Ga4As3N (P-43m) by DFT-r2SCAN -> formation energy -0.28 eV atom⁻¹
AcBr2F (R3m) by r2SCAN+rVV10 -> vdW-corrected r2SCAN phonon thermal conductivity κ_ph in the direction of best heat conduction at 300 K 4.7 W/(m·K)
(111) CoNiB2 surface (Amm2) by DFT-r2SCAN -> surface energy 1.89 J/m^2
Li2Ag4Te3 (P-3m1), (01-13) surface by r2SCAN+D4 (remark: perhaps lowered by a distortion) -> surface energy 0.36 J/m^2
Cd2GeSiAs4 (I-4) by HSE06+D3 -> V/N 23.6 Å3/atom
W2RhPt3 (Cm) by DFT-r2SCAN -> formation energy -0.34 eV atom⁻¹
(010) post-perovskite CaPtO3 surface by DFT-r2SCAN -> surface energy 1.66 J/m^2
Sc2MgB2O2 (R-3m) by DFT-r2SCAN -> theoretical density 3.90 g/cm3, atomisation energy per atom 6.12 eV atom⁻¹, Fermi-level density of states 0.341 per eV per atom
LiAlW7Si13N28 (R3) by DFT-r2SCAN -> V/N 10.9 Å3/atom
LuY(BO3)2 (P-1) by r2SCAN0 -> magnetic moment 0.00 μB/atom
BaAc3Co3NiC8 (P41), temperature: 600, bands: hse06, carriers: electrons, doping: 19 by AMSET without the carriers' screening of phonons (r2SCAN's bands fitted to HSE06's, without spin-orbit coupling) -> S (AMSET, n_e = 10¹⁹ cm⁻³, T = 600 K) -452 uV/K, AMSET power factor at 600 K and optimal electron doping 20.2 μW/(cm K²), AMSET-calculated best-axis power factor (PF) at 600 K, maximized over electron concentration 27.5 μW/(cm K²), n-type power factor anisotropy at 600 K (AMSET, best-axis peak over worst-axis value at the same doping) 13.8, maximum n-type thermoelectric figure of merit at 600 K for an assumed κ_L 0.85
NiCoO2 (P21/m) by DFT-r2SCAN -> theoretical density 6.47 g/cm3, E_hull (compound itself excluded from the hull) 102 meV per atom, atomisation energy per atom 4.85 eV atom⁻¹
MgGa2SnAs4 (I-4), wavelength: 670, thickness: 2500, diameter: 30, bias: 5, gap: HSE06, bands: semilocal by AMSET (on r2SCAN's bands) -> μ_e in the photodiode 4350.8 cm²/(V s), photodiode hole mobility μ_h 219.7 cm²/(V s)
MoO3 (I23), temperature: 300 by DFT-r2SCAN -> highest principal lattice thermal conductivity (LTC) at 300 K from an r2SCAN phonon BTE calculation 5.06 W/(m·K), average lattice thermal conductivity κ_L at 300 K without isotope scattering (Boltzmann transport equation, r2SCAN) 5.42 W/(m·K), τ_4ph⁻¹/τ_tot⁻¹ for heat-carrying modes (r2SCAN-BTE, T = 300 K) 6.4 %, phonon mean free path at 50% cumulative lattice thermal conductivity at 300 K (BTE, r2SCAN) 14.0 nm, κ_lat along the a axis at 300 K from the phonon Boltzmann equation in r2SCAN 5.06 W/(m·K), phonon thermal conductivity along b at 300 K from r²SCAN Boltzmann transport calculations 5.06 W/(m·K)
Rb2WO2F4 (Ama2) by DFT-r2SCAN -> formation energy -2.89 eV atom⁻¹
U8VMo2Tc (Imm2) by r2SCAN+rVV10 -> shear modulus 96 GPa, Young's modulus 248 GPa
Nb4O3N (Pm-3m) by r2SCAN, for the best-conducting or the mean polarisation (remark: above a zero of ε1 at 0.65 eV that is too damped to count) -> lowest plasmon energy for the electric field along the most conductive direction or averaged over directions 4.84 eV
Ir2P (Fm-3m) by DFT-r2SCAN -> theoretical density 16.16 g/cm3, E_hull (compound itself excluded from the hull) -61 meV per atom, atomisation energy per atom 6.35 eV atom⁻¹, Fermi-level density of states 0.25 per eV per atom; vs observed: density 16.163 g/cm³ (x-ray)
KYHf2N4 (R-3m) by DFT-r2SCAN -> V/N 14.1 Å3/atom
(110) Re5Al3 surface (P4/mmm) by DFT-r2SCAN -> surface energy 2.53 J/m^2
FeTiN2 (R-3m) by r2SCAN, harmonic -> r2SCAN frequency of the lowest optical mode at Γ (negative values denote imaginary frequencies) 96 1/cm, highest zone-centre mode frequency from r²SCAN, neglecting LO–TO splitting 634 1/cm, r2SCAN frequency of the softest cell-doubling mode (imaginary shown as negative) 96 1/cm, r²SCAN minimum phonon frequency (negative if imaginary, otherwise set to 0) -46 1/cm, highest frequency in the r²SCAN phonon dispersion 634 1/cm
CoNi2Ga2Ge (Cmcm) by DFT-r2SCAN -> shear modulus 90 GPa, Young's modulus 228 GPa
Rb2BrCl5 (R-3m) by r2SCAN+rVV10 -> magnetic moment 0.00 μB/atom
PbYBi3Si3O13 (P63), temperature: 300 by Boltzmann equation in r2SCAN -> direction-averaged lattice contribution to the thermal conductivity at 300 K from Boltzmann transport theory at the r2SCAN level 1.03 W/(m·K), lattice contribution to the thermal conductivity along the least conducting axis at 300 K, calculated by solving the BTE with the r²SCAN functional 1.03 W/(m·K), ratio of κ_L in the most conductive direction to that in the least conductive at 300 K (Boltzmann transport, r²SCAN) 1.02, mean fractional phonon linewidth ⟨Γ/ω⟩ at T = 300 K from r²SCAN 5.6 %, r2SCAN coherence fraction κ_C/(κ_P + κ_C) at 300 K 57 %